## FeNi (No. 166)
PET-OMat-S (machine-learned potential) results
enthalpy of formation: -0.01 eV per atom

## C2NbTi (No. 166)
PBE results
N(E) within ~0.4 eV of E_F: 0.323 states/eV per atom

## fluorite-type nickel disilicide, uniaxial [110] strain of -2%
PET-MAD-S 1.6 (machine-learned potential) results
lowest ω_opt(Γ) (< 0 if imaginary): 320.1 cm^-1

## GePbSe2Te, two-dimensional (2D) nanosheet
LDA results
N(E) within ~0.2 eV of E_F: 0.765 states/eV per atom

## molybdenum(IV) telluride, two-dimensional (2D) nanosheet
PBEsol results
remark: without LO-TO splitting
highest phonon wavenumber at q = 0 (without LO–TO splitting): 294 cm^-1

## B2S2Te (I41md)
WC results
remark: doubtful
hole effective mass m_h* harmonically averaged over directions: 0.930 m_e

## PbSSeSn (No. 25)
LDA results
remark: doubtful
cell volume per atom: 25.1 Å3/atom

## MoSi2-type Au2Al (I4/mmm), -1% uniaxial strain along [001]
EAM (force field) results
remark: without LO-TO splitting
highest phonon wavenumber at q = 0 (without LO–TO splitting): 229 cm^-1

## CdHgSeTe (P3m1), -1.5% uniaxial strain along [0001], other dimensions held
PW91 results
theoretical energy band gap: 0.00 eV

## OPb4SSeTe (No. 6)
rev-vdW-DF2 results
remark: doubtful
electron band mass: 0.39 m_e

## BaSnF4 (P4/nmm), -1.6% biaxial strain in the (001) plane
PBE+D3(BJ) results
hole effective mass m_h* harmonically averaged over directions: 2.148 m_e
strain energy E_s: 2.061 meV/atom
average in-plane stress (tensile positive): -1.108 GPa

## HfSSe (P3m1), +2% uniaxial strain along [11-20], other dimensions held
PBE+D3(BJ) results
strain energy E_s: 3.090 meV/atom
tension-positive uniaxial stress: 2.503 GPa

## KLiO6Ta2 (No. 155)
PBE results
cell volume per atom: 12.4 Å3/atom

## CdMg2O3 (No. 119)
MACE-MPA-0 (machine-learned potential) results
cell volume per atom: 13.7 Å3/atom

## Si7Sn5 (No. 156)
LDA results
cell volume per atom: 24.7 Å3/atom

## Fe2Y (No. 194), +0.75% biaxial strain parallel to (0001)
PBE results
N(E) within ~0.4 eV of E_F: 1.037 states/eV per atom
spin polarisation of the electronic states near the Fermi level: -17.57 %
maximum site-projected spin moment: 1.826 μB
lab value: unstrained Fe2Y (MgCu2 type, Fd-3m): ordered moment = 1.77 μB (for Fe)

## B2 RuTa
r2SCAN results
N(E) within ~0.2 eV of E_F: 1.469 states/eV per atom

## In2NSb (No. 8), uniaxial [100] strain of -2.4%
PBEsol results
a: 12.88 Å
b-axis lattice constant: 3.944 Å
lattice parameter c: 7.328 Å
ρ: 6.612 g/cc
mean nearest-neighbour (NN) spacing: 2.323 Å
minimum distance from N to its nearest neighbors: 2.149 Å

## CdGe2I6 (No. 164), strained +1.5% in shear between [11-20] and [1-100]
HSE06@PBE results
theoretical direct gap E_g,dir: 2.745 eV

## Al5Cu2Ni3 (No. 123), uniaxial [110] strain of +1.5%
PBE results
remark: doubtful
strain energy E_s: 1.467 meV/atom

## CaHf2O6Sr (No. 123)
PBE results
enthalpy of formation: -3.29 eV per atom

## Zr3TiO8 (I-42m)
PBE results
total (electronic + ionic) dielectric constant: 42.3

## AlAsBSb (No. 160), +1.5% biaxial strain parallel to (0001)
PET-OMat-S (machine-learned potential) results
remark: doubtful: it relaxed to a cell whose proportions differ from the given one's by over 8%
cell volume per atom: 21.1 Å3/atom

## ordered HgSe0.5Te0.5 (No. 156), ε = +3% along [11-20], all other strain components zero
SevenNet-0 (machine-learned potential) results
strain energy E_s: 4.213 meV/atom
tension-positive uniaxial stress: 1.308 GPa